Calculated properties

1. iPrOH adsorbed on bare α-quartz SiO2(0001), closed by siloxane bridges, coverage 0.70 per nm², intact: r2SCAN+rVV10 net charge of the adsorbed species by Bader partitioning 0.00 e, shift in the local vacuum level above the surface upon adsorption -0.01 eV
2. InF3(01-12), reaction In* + 3 F* + 2 C2H6(g) → In vacancy + InF(C2H5)2(g) + 2 HF(g) at a top In atom (originally bonded to 6 F), 1.17 nm² cell: RPBE//r2SCAN+rVV10 (remark: r2SCAN+rVV10 missed its lab check on which materials etch) overall energy of reaction per atom etched 4.81 eV
3. SiH3OC(CH3)(CHC(CH3)(O)) adsorbed on Co(0001): RPBE//rev-vdW-DF2 (remark: the same calculation in rev-vdW-DF2 missed its lab check; a lower, chelated state may have been missed; some starts fell apart, so it may be short-lived) chemisorption or physisorption energy (negative if bound) 0.50 eV, formation energy with CH4(g), H2O(g), SiH4(g) and H2(g) as reference species 6.71 eV
4. gas-phase dissociative electron attachment e⁻ + C6F12O → i-C3F7⁻ + CF3CF2CO, parent molecule: perfluoro(2-methyl-3-pentanone): B2GP-PLYP-D3(BJ)//ωB97X-D3(BJ) (remark: not checked against measurements) reaction threshold energy from thermochemistry at 0 K 0.63 eV
5. unsupported 6-cation-layer Hf0.5Zr0.5O2 (101) slab cleaved from the tetragonal P42/nmc phase, indexed on a 3.6 × 3.6 × 5.2 Å cell, Hf and Zr in alternate planes, with 2 H2O taken up on each face per 45 Å² cell: r2SCAN+rVV10 (remark: not checked against measurements; sensitive to the arrangement of H) avg. bond length (cation layer no. 1 from the higher-vacuum-level surface) 2.116 Å, avg. bond length (cation layer no. 2 from the higher-vacuum-level surface) 2.134 Å, avg. bond length (cation layer no. 3 from the higher-vacuum-level surface) 2.144 Å, avg. bond length (cation layer no. 4 from the higher-vacuum-level surface) 2.144 Å, avg. bond length (cation layer no. 5 from the higher-vacuum-level surface) 2.139 Å, avg. bond length (cation layer no. 6 from the higher-vacuum-level surface) 2.124 Å
6. β-ZrF4(100) carrying one extra ZrF4 formula unit, reaction Zr(Me2amd)* + F* + H(Me2amd)(g) → Zr(Me2amd)2* + HF(g) (Me2amd = N,N'-dimethylacetamidinate) at the added Zr atom (originally bonded to 6 F), 1.54 nm² cell: r2SCAN+rVV10 (remark: not checked against measurements) ligand uptake energy (negative = exothermic) 0.18 eV
7. CsC8 (cesium graphite) in P6/mmm, no. 191, r2SCAN structure: PBEsol + Boltzmann transport with a constant mean free path (remark: the same calculation in r2SCAN missed its lab check; so anisotropic that a polycrystal's value can lie far from the mean) effective carrier density derived from the magnitude of the averaged Hall coefficient at 295 K 1.17 ×10²² cm⁻³, Hall mobility μH at 295 K per nanometer of mean free path 2.42 cm2/V·s
8. interstitial C at the Σ7 (321)[-111] symmetric tilt grain boundary in CsCl-type RuAl, 1.0 solute atoms per nm²: r2SCAN minimum C-Ru distance 1.97 Å, minimum C-Al distance 2.06 Å, Bader partial charge on the C solute -1.44 e, additional expansion perpendicular to the boundary plane vs. the clean boundary 0.06 Å
9. gaseous Li(allyl), name: (allyl)lithium: CCSD(T)//ωB97X-D3(BJ) (remark: not checked against measurements) vertical ionization energy 6.84 eV, adiabatic ionisation energy 6.45 eV
10. amorphous mixed oxide of indium, gallium and zinc in the atomic proportions 3:2:1, In atom (neighbours O at 2.02, 2.06, 2.15 and 2.17 Å; H at 2.40 Å; nearest metal In at 3.20 Å; 2.4 Å from the defect) at an O vacancy holding one H (charge 0; as H on metal; the missing O was bonded to 2 In, 1 Ga and 1 Zn; nearest metals Ga at 1.9 Å, In at 2.4 Å, Zn at 2.5 Å, In at 2.6 Å and In at 3.6 Å): HSE06 on r2SCAN geometries (remark: a learned potential made the glass; it may ionize in a larger cell; this form is never the stable one in HSE06) s-channel spin population in the atom's projector augmented-wave sphere 0.002 electrons, p-projected spin density integrated over the atomic PAW sphere 0.004 electrons, d spin density integrated over the atom's PAW sphere 0.003 electrons
11. the reaction CH3N(CH)CH2* + O* → CH3N(CH)CH* + OH* on Mo(110): harmonic transition-state theory on RPBE//rev-vdW-DF2 log10 of the forward rate constant in site⁻¹ s⁻¹ at 200 °C and unit coverages -1.4, log10 of the forward rate constant in site⁻¹ s⁻¹ at 300 °C and unit coverages 1.1, log10 of the forward rate constant in site⁻¹ s⁻¹ at 400 °C and unit coverages 2.9, lg(k_rev/s⁻¹) at 300 °C, site-normalised, unit coverages 7.6
12. zinc-blende GaP in F-43m, vacancy of Ga, charge -2, spin 1/2, about C3v symmetry, nucleus: P with 4 Ga at 2.36 to 2.39 Å, 3.83 Å from the atom with the most spin, mean of 3 alike: PBEsol on HSE06 geometries (remark: the isotropic part lacks core polarization; in a test radical the isotropic part was over 25% off the all-electron value) ³¹P Fermi contact hyperfine constant 37.3 MHz, ³¹P dipolar HFC A_dip (A∥ = A_iso + 2A_dip) 16.3 MHz
13. bare Cu(111), reaction Ru(EtCp)2 → C14H17Ru* + H* (by C-H scission; Ru(EtCp)2 = bis(ethylcyclopentadienyl)ruthenium) at a full inhibitor layer of acetic acid (bound by AcOH → C2H3O2* + ½ H2; 6.7 per nm²), less one molecule per cell,, 1.48 nm² cell: optB88-vdW//r2SCAN+rVV10 (remark: not checked against measurements; the inhibitors move aside, over an unknown barrier) reaction energy from the separated reactants to the adsorbed products 0.72 eV
14. interstitial O in non-crystalline In-Zn oxide of metal ratio In:Zn = 1:5, at a site where it rests at charge 0 as a peroxide ion, with O bonded to Zn at 2.05 Å, In at 2.39 Å, and O bonded to Zn at 2.03 Å, Zn at 2.22 Å, Fermi level at the conduction band minimum, against ½O2: DD-PBE0 (remark: a learned potential made the glass; not checked against measurements, and a related check on crystals missed; one site in one model) energy of formation for charge state 0 0.42 eV, energy of formation for charge state -2 -1.03 eV
15. wurtzite AlN in P63mc, Si on N's site, charge -1, no free-carrier scattering, 1e20 defects/cm³: PBEsol (partly with r2SCAN force constants) + T-matrix and Boltzmann transport (remark: the same calculation in r2SCAN missed its lab check on dopants that give free carriers; the defect's scattering is probably a little low; the change in the bonds probably reaches beyond the atoms calculated) average phonon-defect relaxation rate 1/τ at 2 THz, force-constant change only 1.4 ns⁻¹, average phonon-defect relaxation rate 1/τ at 3 THz, force-constant change only 10 ns⁻¹, average phonon-defect relaxation rate 1/τ at 4 THz, force-constant change only 61 ns⁻¹, average phonon-defect relaxation rate 1/τ at 6 THz, force-constant change only 170 ns⁻¹, average phonon-defect relaxation rate 1/τ at 8 THz, force-constant change only 150 ns⁻¹, average phonon-defect relaxation rate 1/τ at 12 THz, force-constant change only 110 ns⁻¹
16. β-Si3N4 in P63/m, B on Si's site next to interstitial H, net spin 0 μB at charge 0 and 1 μB at charge -1, in a metastable form at charge -1: HSE06 (remark: it has rearranged away from the named sites; one charge is never the lowest (negative U); one vibration describes it poorly; such values missed their lab check) Huang–Rhys factor in charge state 0, starting from the geometry of charge state -1 13, energy of the effective phonon mode at charge 0, 1D configuration coordinate for the 0/-1 transition 106 meV, energy of the effective phonon mode at charge -1, 1D configuration coordinate for the 0/-1 transition 116 meV, PL FWHM (0 K, hole capture, initial charge -1) 0.61 eV
17. wurtzite gallium nitride, nearest-neighbor N(i)–N(i) pair, charge +1, spin 1/2, about C1 symmetry, nucleus: N with 2 N at 1.34 to 1.40 Å and 1 Ga at 1.87 Å, part of the defect and with the most spin, mean of 2 alike: DD-PBE0 on HSE06 geometries isotropic hyperfine parameter A_iso of ¹⁴N 21.8 MHz, ¹⁴N anisotropic hyperfine constant b (A∥ = a + 2b) 22.6 MHz, ¹⁴N nuclear quadrupole coupling constant 4.28 MHz, Voronoi spin population of the atom 0.371 electrons
18. Si4O5N2 layer on Si(001), Si dangling bond (backed by three Si, a centre of the Pb family) with added H near the interface, 0.9 Å into the Si from interface 1: r2SCAN (remark: one site in one model; this method missed its lab check) silicon-hydrogen bond length, charge state 0 1.499 Å, harmonic-approximation Si-H stretch wavenumber ν̃ at q = 0 2130 cm⁻¹, anharmonic Si-H stretch vibration wavenumber, q = 0 2059 cm⁻¹, harmonic Si–D stretching frequency, charge state 0 1532 cm⁻¹, anharmonic Si–D stretching-mode wavenumber (q = 0) 1496 cm⁻¹
19. free-standing rock-salt (Fm-3m) MgO(110) slab with 5 cation layers, bare: HSE06 on r2SCAN+rVV10 geometries (remark: not checked against measurements; the k-mesh can miss a band edge) electron affinity measured from the bulk EC to the mean of the two surface vacuum levels 0.07 eV
20. gaseous GeCl2(NMe2)2, name: dichlorobis(dimethylamino)germane: ωB97M-V without VV10//ωB97X-D3(BJ) permanent electric dipole moment 2.39 D
21. InAs (indium arsenide) in F-43m, no. 216, Y substituting for In at an intrinsic stacking fault (ISF) on (111), charge 0: r2SCAN (VASP) yttrium Bader net charge at the nearest site to the fault plane 1.8 e, minimum Y–As separation for the site nearest the fault plane 2.766 Å, Y off-site displacement (site nearest the fault plane) 0.05 Å, Q_Bader(Y), far from the fault 1.8 e, shortest Y–As bond length far from the fault 2.764 Å, distance of the Y atom from its ideal site in the bulk-like region far from the fault 0.01 Å
22. pristine Ru(0001), bis(ethylcyclopentadienyl)ruthenium adsorbed, 1.01 nm² cell: transition-state theory on rev-vdW-DF2//r2SCAN+rVV10 (remark: this method missed its lab check on desorption; crowded by its periodic images; the adsorbed molecule has a nearly broken bond) Arrhenius activation energy Ea,des for desorption of the intact molecule, T = 250 °C 2.31 eV, log10 k_des (k_des in s⁻¹) for desorption of the intact molecule at 150 °C -9.2, log10 k_des (k_des in s⁻¹) for desorption of the intact molecule at 250 °C -3.9, log10 k_des (k_des in s⁻¹) for desorption of the intact molecule at 350 °C -0.3, log10 k_des (k_des in s⁻¹) for desorption of the intact molecule at 450 °C 2.2
23. NiAl in Pm-3m, off-center O on Ni's site: PBEsol (remark: not checked against measurements) formation energy relative to the most stable O site in the extreme Ni-rich limit, where a native defect has zero formation energy 0.00 eV, formation energy relative to the most stable O site in the extreme Al-rich limit, where a native defect has zero formation energy 0.00 eV, relative formation energy of O (most stable site = 0) at chemical potentials midway between the two limits 0.00 eV
24. gas-phase insertion Co(tmeda)Cl2 + SiCl2 → Co(SiCl3)(tmeda)Cl, tmeda: tetramethylethylenediamine: ωB97X-D3(BJ) entropy change of the reaction at 298 K and 1 bar -176.7 J/(mol K), ZPE contribution to the enthalpy of reaction 6.0 kJ mol⁻¹
25. pristine (-111) facet of m-HfO2, surface Hf atom (bonded to 6 O, and to F of the adsorbate; 0.9 Å below the adsorbate-free surface's top heavy atom; one of 2 alike) beside reacted hexafluorobutadiene (split into C4F5 (on Hf and O) and F (on Hf)), coverage 0.76 per nm²: r2SCAN ΔSCF on r2SCAN+rVV10 geometries (remark: its lab check passed, but had no case like this; its calibration, in a metal, may not carry over; other products may be lower; less sure for a transition metal in a compound) Hf 4f7/2 XPS binding energy referred to the vacuum level of the surface before adsorption and calibrated to a single measured peak 21.73 eV
26. α-germanium selenide in Pnma, no. 62, C(i): r2SCAN+rVV10 with HSE06 band edges (remark: a lower state may be missing) lowest charge state that is stable -2 e
27. gas-phase adduct of MoOF4 with CH3OH preceding protonolysis to MoO(CH3O)F3 and HF, singlet: ωB97M-V//ωB97X-D3(BJ) (remark: not checked against measurements) ΔH_298 with respect to the isolated reactants -76.9 kJ mol⁻¹
28. H interstitial in amorphous In-Ga-Zn-O (In:Ga:Zn = 2:1:2), 161-atom sample no. 5: HISS + transition-state theory with r2SCAN prefactors (remark: a learned potential made the glass; the activation energy is too high, to judge by measurements) log10(D [cm²/s]) (q = +1, T = 100 °C) -22.4, log10(D [cm²/s]) (q = +1, T = 200 °C) -17.9, log10(D [cm²/s]) (q = +1, T = 300 °C) -15.0, log10(D [cm²/s]) (q = +1, T = 400 °C) -12.9
29. Ti(CH3CH(CH3)OH)(CH3CH(CH3)O)3(NH2) adsorbed on N/Ti-terminated TiN(100): RPBE//rev-vdW-DF2 (remark: the same calculation in rev-vdW-DF2 missed its lab check) formation energy (reference states: Ti(s), CH4(g), H2O(g), NH3(g), H2(g)) 6.70 eV
30. hydrolytic cleavage of the germanium–oxygen bond of the GeO2 model compound Ge(OH)F2-OGe(OH)3 by H2O in an aqueous medium, 3 further explicit waters, in pure water, associative path: r2SCAN-D4/SMD//B3LYP-D4 (remark: this method missed its lab check) ΔG(separated reactants → reactant complex) at 25 °C -3.6 kJ mol⁻¹, activation free energy from the separated reactants to the first transition state (Ge–O bond formation) at 25 °C 4.0 kJ mol⁻¹, Gibbs free energy at 25 °C of adduct intermediate Int1 referenced to the infinitely separated reactants -17.1 kJ mol⁻¹, ΔG(separated reactants → transition state 2) for forming the Ge–O bond at 25 °C -7.5 kJ mol⁻¹, G(INT2, adduct) − G(separated reactants) at 25 °C -23.5 kJ mol⁻¹, Gibbs energy of the third reaction intermediate (adduct) minus the summed Gibbs energies of the individual reactants at 25 °C -8.0 kJ mol⁻¹
31. a free-standing (011) film of 8 cation layers cut from polar orthorhombic (Pca21) ZrO2, polar axis c, in-plane lattice relaxed, with areas as cut, with 1 × (OH⁻ added on the positive face and H⁺ added on the negative face) per 38 Å² cell: PBEsol on r2SCAN+rVV10 geometries (remark: not checked against measurements) surface energy per unit area (mean of both faces, relative to the crystal and free H2O at 0 K) 1.00 J m-2, E − E_ref (ref.: bulk monoclinic P21/c with isolated H2O at 0 K) 347.3 meV per cation, energy of the parent bulk crystal relative to the bulk monoclinic (P21/c) phase 52.3 meV per cation
32. bare copper(111) versus amorphous SiO2, OH coverage 4.1 nm⁻², initial uptake of methoxo(methyl)bis(methylcyclopentadienyl)hafnium after the inhibitor aniline (100 Pa; a layer with a one-molecule gap in each cell wherever it stays), precursor at 10 Pa: transition-state theory on rev-vdW-DF2//r2SCAN+rVV10 (no better than guessing on published processes) (remark: this method missed its lab check on sticking probabilities; first steps on ideal surfaces, not a film's selectivity; one patch of a glass that a learned potential made; the limits are for a further step that takes 1 s or no time; the reference surface relaxed to a lower form; the slab has a lower form; this approach missed its lab check on selectivity; uptake on Cu(111) is rough) lower bound on the uptake rate on Cu(111) relative to that on SiO2 at 150 °C, as log10 -11.7, lower bound on the uptake rate on Cu(111) relative to that on SiO2 at 250 °C, as log10 -10.0, lower bound on the uptake rate on Cu(111) relative to that on SiO2 at 350 °C, as log10 -8.3, upper bound of log_10(r_Cu(111)/r_SiO2), r = uptake rate, at 150 °C -3.4, upper bound of log_10(r_Cu(111)/r_SiO2), r = uptake rate, at 250 °C -3.3, upper bound of log_10(r_Cu(111)/r_SiO2), r = uptake rate, at 350 °C -2.7